First-principles data

scission of SiH3CH3* into CH3* and SiH3* on Si-terminated WSi2 (112) in its tetragonal form, precovered with 18.5 W atoms per nm², slab cell with a surface area of 1.24 nm²
functional: RPBE//rev-vdW-DF2
remark: an adsorbed state may be short-lived; it may split as it lands; the layer is metastable; only an estimate, as no saddle converged; further bonds break past the saddle
transition-state energy relative to the adsorbed reactant: 0.16 eV

a free-standing (001) film of 6 cation layers cut from monoclinic (P21/c) HfO2, 2×1 cell, bare, doped with 1 Mg for Hf and 1 O vacancy per 53 Å² cell, dopants in the outermost cation layer
functional: r2SCAN+rVV10
remark: not checked against measurements; the k-mesh can miss a band edge
ionization energy (IE) on the side nearer the dopant atoms: 6.86 eV
ionisation energy of the far face: 7.40 eV
depth of the conduction band minimum below the vacuum level of the face near the dopants: 2.67 eV
electron affinity of the far surface: 3.22 eV
calculated energy gap (counting any surface states): 4.18 eV

4H-silicon carbide (P63mc), P_Si-V_Si pair, at the h site of Si and the k site of Si, spin moment 2 μB in charge state -1 and 1 μB in charge state -2
functional: HSE06 hybrid DFT
remark: the carrier changes its orbital on the way; such barriers missed their lab check, and real ones can be far lower
Marcus barrier for electron capture in charge state -1: 0.19 eV

reaction AlH2(Me-amd)* → AlH2* + Me-amd* on Al-terminated NiAl(100), Me-amd: N,N'-dimethylacetamidinate
functional: harmonic transition-state theory on rev-vdW-DF2
remark: this method missed its lab check on barriers; the barrier may be far too high, as the path may not begin at the reactant's lowest pose
log10 of the forward rate coefficient in s⁻¹ at 200 °C: 5.1
log10 of the forward rate coefficient in s⁻¹ at 300 °C: 6.8
log10 of the forward rate coefficient in s⁻¹ at 400 °C: 7.9
log10 of the site-normalized backward rate constant in s⁻¹ at unit coverages, 300 °C: 7.1
log10 of the reactive uptake coefficient per gas-surface collision at T = 300 °C: 0.0